| compound | symmetry | case | functional | remark | result |
|---|---|---|---|---|---|
| aqueous equilibrium [In(H3SiO4)(H2O)5]²⁺ + H3SiO4⁻ ⇌ [In(H3SiO4)2(H2O)5]⁺ | - | ligand, in any protonation state: silicate | ωB97M-V/SMD//B3LYP-D4 with no outer waters | this method missed its lab check; the method's mean absolute error on like measurements is 9.3 log units | common logarithm of the equilibrium binding constant at 25 °C 10.8; standard Gibbs energy of reaction (Δ_rG°) at 25 °C -61.8 kJ/mol |
| NH2/NH-terminated β-Si3N4(0001) (6.0 NH2/nm², 6.0 NH/nm²) | - | etch step (*N)2(*NH)SiF + HF(g) + MeOH(g) → (*N)2SiF2···*NH2 + CH3OH(g) (HF adding across the Si-N back bond (to *NH), with MeOH as the proton's relay), 1.50 nm² supercell | transition-state theory on r2SCAN+rVV10 | this method missed its lab check on barriers; a higher saddle may lie on the way; the products lie above the transition state | log10(k/s⁻¹) for barrier crossing from the adsorbed state at 25 °C -9.2; log10(k/s⁻¹) for barrier crossing from the adsorbed state at 250 °C -0.1; log10(k/s⁻¹) for barrier crossing from the adsorbed state at 600 °C 4.7 |
| N_O near the a-SiO2/a-InGaZnO4 interface | - | 0.8 Å from interface 1 in a-InGaZnO4, coordinated by 1 Ga, 1 In and 1 Si | HISS | one site in one model; shallow levels aren't counted; includes a wider rearrangement of the stack; a more oxidized form may be more stable | stable charge state at the a-InGaZnO4 VBM 5 e; equilibrium charge state at E_F = E_C in a-InGaZnO4 -1 e |
| monoclinic HfO2 | P21/c | C on O's site next to Sn on Hf's site, on the O site with 3 Hf neighbours at a mean 2.08 Å, net spin 0 μB at charge +2 and 1 μB at charge +1, in a metastable form at charge +1 | DD-r2SCAN | it has rearranged away from the named sites; one charge is never the lowest (negative U); the host also self-traps holes; such values missed their lab check | PL band width W(0 K) for hole capture by the +1 state 0.49 eV |
| VN | P-6m2 | Zn migration by the vacancy mechanism, on N's site, paired with a vacancy of N | PBEsol on r2SCAN geometries | not checked against measurements; an upper bound; a structure wasn't relaxed in its final electronic state; activation energies built on it missed their lab check | E_m in the (001) plane 2.79 eV; upper bound on the barrier to 3D long-range migration, E_m 4.30 eV; highest saddle-point energy for solute jumps, relative to the most stable solute–vacancy pair 0.37 eV |
| hydroxylated wz-ZnO(0001) with 5.6 bridging OH per nm² | - | reaction O-In(acac)2* + H2O → O-In(OH)(acac)* + Hacac (co-reactant's ligand exchange; following O-H* + In(acac)3 → O-In(acac)2* + Hacac; the grafted In is bonded to one O and one OH of the surface), surface cell area 1.08 nm² | RPBE//r2SCAN+rVV10 | not checked against measurements; the polar slab has an unscreened field | pre-reaction adsorption energy, negative when bound -0.48 eV; net reaction energy including product desorption, from separated reactants to separated products -0.25 eV; ΔE_rxn from the separated reactants to the separated products, at the most favourable site found -0.23 eV; product-complex energy relative to the separated reactants (products adsorbed, not yet desorbed) 0.12 eV; ΔE_des of the gaseous product -0.37 eV |
| a free-standing (-111) film of 6 cation layers cut from monoclinic (P21/c) ZrO2 | - | bare, doped with 2 Ga for Zr and 1 O vacancy per 44 Å² cell, dopants in the outermost cation layer | PBEsol on r2SCAN+rVV10 geometries | the same calculation in r2SCAN+rVV10 missed its lab check | Ga segregation energy relative to the film centre, negative when favourable -0.708 eV per Ga |
| HfSiO4 | I41/amd | F on O's site next to La on Hf's site, charge 0, Cs symmetry, atom: the defect's F, with 1 Si, 1 La and 1 Hf as neighbours | DFT-r2SCAN | - | on-site IFC along the stiffest principal axis (rest of the lattice fixed) 33.0 eV/Å²; on-site force constant along the intermediate principal axis (all other atoms fixed) 6.19 eV/Å²; minimum principal value of the onsite force-constant tensor Φ_ii (all other atoms clamped) 2.65 eV/Å² |
| H-Ge(110) surface with each top Ge atom singly terminated | - | etch step (*Ge)(*GeH)GeI2 + HI(g) → (*Ge)GeI3 + *GeH2 (HI breaking the Ge-Ge chain bond; once the site has reacted with 1 HI), 1.36 nm² supercell | r2SCAN+rVV10 | - | zero-point contribution to the adsorption energy of the reactant 0.03 eV |
| reaction Rh(EtCp)(chd)* + O* → Rh(cyclo[C(CHCH3)CHCHCHCH])(chd)* + OH* on Rh(100) | - | chd: 1,3-cyclohexadiene | rev-vdW-DF2 | this method puts whole depositions too far uphill; a bond is so stretched that an adsorbate may be little more than its pieces; an adsorbate's ring lies on the surface, and has nearly left its metal | surface reaction energy ΔE, each adsorbate in its own cell -3.20 eV |
| corundum (Al2O3) | - | Ru substitutional on Al (RuAl), charge 0, spin 1/2, about C3 symmetry, nucleus: O with 3 Al at 1.82 to 1.96 Å and 1 Ru at 2.01 Å, 2.01 Å from the atom with the most spin, mean of 3 alike | r2SCAN on HSE06 geometries | in a test radical the isotropic part was over 25% off the all-electron value | isotropic ¹⁷O hyperfine constant A_iso -6.28 MHz; electron–nuclear dipolar coupling constant T for ¹⁷O (A∥ = A_iso + 2T) -5.62 MHz |
| antiferrodistortive TiSrO3 | - | Ru substitutional on Ti (RuTi), charge +1, spin 3/2, about C1 symmetry, nucleus: Ti with 6 O at 1.87 to 2.04 Å, 3.93 Å from the atom with the most spin, mean of 3 alike | r2SCAN on HSE06 geometries | not checked against measurements; some of the distortion may be the host's own | ⁴⁷Ti quadrupolar coupling constant 10.2 MHz |
| amorphous Ga-Zn-O with Ga:Zn = 1:5 | - | O atom (bonded to 4 Zn at 1.93 to 2.11 Å), quenched sample no. 4, free of defects | r2SCAN with semicore states | such values missed their lab check; a learned potential made the glass | C_Q(¹⁷O) -2.37 MHz |
| amorphous indium gallium zinc oxide with an atomic ratio of In:Ga:Zn = 2:3:1 | - | Ga atom (bonded to 5 O; to 6 O without the defect; 3.97 Å from the defect) at an O vacancy (charge +2; the missing O was bonded to 3 In and 1 Ga; nearest metals In at 2.4 Å, In at 2.4 Å, In at 2.5 Å, Ga at 2.6 Å and Ga at 2.6 Å) | DFT-r2SCAN | not checked against measurements; a learned potential made the glass; includes a lasting rearrangement of the glass; without the cell's charged background, about 0.2 eV higher per unit of positive charge; with the core hole its sign may differ | initial-state contribution to the Ga 1s binding energy shift from the average over Ga atoms in the defect-free film -0.04 eV; initial-state chemical shift of the Ga 1s XPS binding energy from the same atom's defect-free value 0.11 eV |
| cubic Y2O3 | Ia-3 | F on O's site next to N on O's site, charge -1, spin 1/2, about C1 symmetry, nucleus: N with 4 Y at 2.22 to 2.29 Å, part of the defect, 4.83 Å from the atom with the most spin | r2SCAN on HSE06 geometries | this charge is never the stable one | e²Qq/h (¹⁴N) -0.58 MHz; spin density integrated over the atom's Voronoi cell 0.000 electrons |
| OH-terminated α-cristobalite SiO2(101) with 4.9 OH nm⁻² as single silanols | - | reaction OH* + NH3 → NH2* + H2O (surface group's replacement), 1.63 nm² surface cell | transition-state theory on HSE06-D3(BJ)//r2SCAN+rVV10 with a ωB97M-V cluster correction | not checked against measurements; a higher saddle may lie on the way | log10 of the number of barrier crossings per second per free site from the gas at 1 Torr and 100 °C -14.0; log10 of the number of barrier crossings per second per free site from the gas at 1 Torr and 200 °C -10.7; log10 of the number of barrier crossings per second per free site from the gas at 1 Torr and 300 °C -8.6; log10 of the number of barrier crossings per second per free site from the gas at 1 Torr and 400 °C -7.1; log10(k/s⁻¹) from the adsorbed state at 100 °C -12.7; log10(k/s⁻¹) from the adsorbed state at 200 °C -7.7 |
| ZrSiO4 glass | - | reaction Si-O + H2 → Si-H + H-O of one molecule with one Si-O bond, attack on Si bonded to 4 O, cleaving one typical 1.64 Å bond to O that bridges 2 Si at 120° | r2SCAN+rVV10 | a learned potential made the glass | zero-point vibrational energy correction for the pre-reactive complex with respect to the separated molecule and glass 0.10 eV |
| cubic In2O3 (space group Ia-3) in which H replaces 1.04% of the O atoms (4.8×10²⁰ cm⁻³) | - | periodic charge-neutral doping, pristine r2SCAN lattice constants, SOC not included | LAK on r2SCAN geometries | the same calculation in HSE06 missed its lab check | calculated E_g(doped) − E_g(undoped), taken between host-like band edges 0.109 eV |
| regular Si-Si bond with added H and NH2 near the interface of nitrided SiO2 on Si(001) | - | in the silicon, 1.2 Å away from interface 1 | DFT-HSE06 | one site in one model; a lower structure may be missing; not checked against measurements | binding energy (positive if bound) relative to a free H atom and a free NH2 radical (charge 0 before and after) 4.60 eV; binding energy (positive if bound) relative to a free H atom and a free NH2 radical (Fermi level at the VBM of Si) 4.60 eV; binding energy (positive if bound) relative to a free H atom and a free NH2 radical (Fermi level at mid-gap of Si) 4.60 eV; binding energy (positive if bound) relative to a free H atom and a free NH2 radical (Fermi level at the CBM of Si) 4.60 eV |
| polar orthorhombic (Pca21) HfO2 with N on 3.12% of the anion sites and compensating vacancies on 1.56% of the O sites | - | clamped to the polar phase's (111) plane at 0% biaxial strain, in its own lowest orientation, Hf32O61N2 cell | r2SCAN+rVV10 | - | mean Bader charge on Hf atoms 2.71 e; mean Bader charge on O atoms -1.37 e; mean Bader charge on N atoms -1.74 e |
| Ru substituting for Ti at the coincidence interface of C54 TiSi2(001) with Ru(0001) | - | solute areal density 1/(0.79 nm²), lattice-matched with 1:3 surface cells at a relative rotation of 29.9°, Ru lattice strained 2% and 1.4%, lattice parameters ordered a < b < c | RPBE | not checked against measurements; an idealized interface, with no sites tried inside the Ru | impurity segregation energy at the most favourable site with respect to a substitutional lattice site in bulk TiSi2 (negative = exothermic) -0.35 eV |
| bare In0.5Ga0.5As(110) | - | Cl atom (in ClH2Si; bonded to Si) of reacted SiH2Cl2 (split into ClH2Si (on As) and Cl (on Ga)), coverage 0.69 per nm² | PBEsol ΔSCF on r2SCAN+rVV10 geometries | not checked against measurements; the alloy is an ordered stand-in; other products may be lower | E_B(Cl 2p3/2) − E_B(Cl 2p3/2, Cl bonded to Si in SiH2Cl2 gas) -1.70 eV |
| 4H-SiC | P63mc | interstitial Pt, 4H polytype, charge -1, spin 1/2, about C1 symmetry, nucleus: Pt with 3 C at 2.01 to 2.30 Å and 5 Si at 2.13 to 2.60 Å, part of the defect, 2.13 Å from the atom with the most spin | DFT-HSE06 | transition-metal guests' couplings missed their lab check | ¹⁹⁵Pt hyperfine A-tensor eigenvalue closest to zero 13.4 MHz; principal component of A(¹⁹⁵Pt) with the middle absolute value -41.3 MHz; largest-magnitude principal value of the ¹⁹⁵Pt hyperfine tensor -46.2 MHz; ¹⁹⁵Pt isotropic hyperfine coupling, core-polarization part 5.47 MHz |
| GaN | P63mc | recoiling N atom, wurtzite structure, bonded to 4 Ga, 192-atom cell at 0 K, kicked along [-0.37 1 -0.63 0.32], 20° from pointing at a bonded neighbour, on a line that passes 0.7 Å from the Ga atom 1.8 Å ahead | r2SCAN molecular dynamics | - | greatest distance of the primary recoil atom from its original site for an initial kinetic energy of 29.7 eV 3.78 angstrom |
| wurtzite AlN | P63mc | Tc on Al's site, charge +2, spin 1, about C3v symmetry, nucleus: Al with 4 N at 1.87 to 1.96 Å, 3.19 Å from the atom with the most spin, mean of 3 alike | PBEsol on HSE06 geometries | - | ²⁷Al quadrupolar coupling constant 6.77 MHz; spin density integrated over the atom's Voronoi cell 0.013 electrons |
| subsurface interstitial O under the Pt(111) surface | - | the most weakly bound atom of an adsorbed layer of 10.6 O atoms/nm² (5 per cell), with the others left on the surface, most stable site up to 2.15 Å deep | rev-vdW-DF2 | this method missed its lab check on pure metals; the layer reconstructs the surface, and other reconstructions may be lower | relative energy vs. surface O 0.86 eV |
| aqueous Hf-O scission with HCl as the etching species (HfF3-OHf(OH)3 cluster for HfO2) | - | 3 extra explicit H2O, [preassociated etchant] = 1 M, via initial coordination of the entering group to the metal | ωB97M-V/SMD//B3LYP-D4 | this method missed its lab check; the metal has fewer neighbors than in many solids, so may react far more easily than its film; the metal may hold too few waters; ωB97M-V's barriers on metals are below measured ones; forms with a further bridge, which can be much lower, were left out | gas-phase electronic energy component of the Gibbs free energy of activation at 25 °C 74.9 kJ/mol; solvation contribution to the Gibbs free energy of activation (implicit solvent, 25 °C) -7.7 kJ/mol; ΔZPVE term in ΔG‡ (25 °C) -2.2 kJ/mol; ΔH‡_thermal (25 °C, excl. ZPE) -1.3 kJ/mol; ΔG‡ − ΔH‡ at 25 °C (entropic term, −TΔS‡) 2.1 kJ/mol |
| gas-phase reaction Si(OCH3)3(CH2CH2CH3) + cyclo[NHSiH2NHSiH2] → Si(OCH3)2(CH2CH2CH3)(NHSiH2NHSiH2OCH3) | - | second reactant: a molecular model of a silazane ring of two Si; surface modeled: silicon nitride | ωB97M-V//ωB97X-D3(BJ) | - | Eckart tunneling correction factor for the highest transition state at 100 °C 1; Eckart tunneling correction factor for the highest transition state at 200 °C 1; Eckart tunneling correction factor for the highest transition state at 300 °C 1; Eckart tunneling correction factor for the highest transition state at 400 °C 1 |
| polar orthorhombic (Pca21) ZrO2 with Ce on 12.5% of the cation sites | - | on a (001) polar-phase template at -2% epitaxial strain, in its own energetically favored orientation, one Zr28Ce4O64 quasirandom configuration | DFT (LDA) | not checked against measurements | shortest edge length of the pseudo-cubic unit cell 4.967 angstrom; middle pseudocubic lattice parameter 5.138 angstrom; longest cell edge in the pseudocubic setting 5.273 angstrom |
| unsupported 6-cation-layer ZrO2 (101) slab cleaved from the tetragonal P42/nmc phase | - | indexed on a 3.6 × 3.6 × 5.2 Å cell, with 2 H2O taken up on each face, doped with 2 N for O and 1 O vacancy per 45 Å² cell, dopants in the second cation layer | one-shot HSE06 on r2SCAN+rVV10 orbitals and geometries | the same calculation in r2SCAN+rVV10 missed its lab check; includes a lasting rearrangement of the host | segregation energy (mid-slab reference, negative values favourable) -0.356 eV per N |
| clean (110) facet of rutile-structured GeO2 | - | reaction Ge* + 4 HCOOH(g) → Ge vacancy holding 4 H + Ge(HCOO)4(g) at a top Ge atom (originally bonded to 5 O), surface unit cell of 1.43 nm² | rev-vdW-DF2//r2SCAN+rVV10 | r2SCAN+rVV10 missed its lab check on which materials etch; sensitive to the slab's thickness | overall reaction energy per removed atom -1.14 eV |
| amorphous In-Ga-Zn oxide (In:Ga:Zn = 1:2:1) | - | Zn atom (bonded to 5 O; 3.01 Å from the defect) at interstitial H (charge +1; as a hydroxyl; nearest metals Zn at 2.4 Å, Ga at 2.5 Å, In at 2.7 Å, Zn at 2.8 Å and Zn at 2.9 Å) | DFT-r2SCAN | such values missed their lab check; a learned potential made the glass | ⁶⁷Zn quadrupole coupling constant (C_Q) 28.1 MHz; quadrupolar asymmetry 0.26 |